{"formula": "copper", "sg": "Fm-3m", "case": "pair of substitutional nickel (replacing copper) and interstitial boron atoms, supercell of 108 sites, pair distance 1.84 Å, 4 shared host neighbours, B with 5 neighbouring Cu", "xc": "r2SCAN meta-GGA", "shortest B-Cu interatomic distance [Å]": 1.95}